Formula  Symmetry  Case  Functional  Remark  Result
rhombohedral MoW₂Si₅C₈  R3m, #160  -  PET-OMAD-S (machine-learned potential)  -  lowest optical phonon at the zone centre (negative if imaginary) 36.48 cm⁻¹
Ga2BPAs2  Imm2  +3% biaxial strain in the (001) plane  PET-OMat-S (machine-learned potential)  -  energy relative to the unstrained cell 15.00 meV/atom; mean in-plane stress, positive in tension 3.997 GPa
hexagonal scandium manganese aluminum germanide ScMn₆Al₂Ge₄  P-6m2, #187  ferromagnetic (10-11) planes stacked antiferromagnetically  DFT (PBEsol)  -  volume 13 Å³/atom
hexagonal Co-Pd-Ru compound Co₄PdRu₃  P-6m2, #187  -  rSCAN  not the ground state  magnetic moment 1.0 μB/atom
CaB2F8  P-3m1  +0.8% biaxial strain in the (0001) plane  r²SCAN+rVV10  doubtful  hole mass (harmonic mean over directions) 6.680 m_e
orthorhombic Ni-Au compound NiAu₂  Cmmm, #65  chemically ordered, Amm2  WC  doubtful  density of states within about 0.4 eV of the Fermi level 1.298 states/eV per atom
trigonal iron aluminum silicide Fe₃Al₂Si  P-3m1, #164  (0001) plane strained biaxially by -1%  PBEsol+DMFT  -  largest lasting moment of a d shell in the paramagnet 0.308 μB; largest instantaneous moment of a d shell 1.623 μB; mass enhancement of the quasiparticles 1.431
monoclinic scandium tantalum carbide Sc₂TaC₂  C2/c, #15  -  HSE06 hybrid DFT  -  formation energy -0.8 eV/atom
orthorhombic BrI  Cmcm, #63  (001) plane strained biaxially by -1%  rev-vdW-DF2  doubtful: it relaxed to a cell whose proportions differ from the given one's by over 8%  volume 36 Å³/atom
orthorhombic copper gallium telluride CuGa₂Te₄  Ama2, #40  -  DFT-LDA  doubtful: it includes the strain energy of another functional's geometry  formation energy -0.2 eV/atom
tetragonal Y-Li-In compound Y₂Li₂In  P4/mbm, #127  -  DFT (PBEsol)  without LO-TO splitting  highest zone-center phonon 416 cm-1
rhombohedral Ni-Cu-Al compound Ni₂CuAl₄  R-3m, #166  -  DFT (PBEsol)  -  bulk modulus 112 GPa
cubic Co-Ga compound Co₃Ga  Pm-3m, #221  -  DFT (PBEsol)  -  lattice constant a 3.534 Å; density 9.275 g/cm³; mean distance to the nearest neighbour 2.499 Å; shortest distance from Ga to its first shell of neighbours 2.499 Å; longest distance from Ga to its first shell of neighbours 2.499 Å
cubic Mo-Mn-Fe-Ga compound MoMnFeGa  P-43m, #215  -  PBEsol+DMFT  -  largest lasting moment of a d shell in the paramagnet 0.308 μB; largest instantaneous moment of a d shell 1.943 μB
tetragonal ordered Sn₀.₈Ge₀.₂Te  I4/mmm, #139  -  MS0  -  formation energy -0.2 eV/atom
Ti2PBi  P63/mmc  -  DFT-LDA  -  formation energy -0.9 eV/atom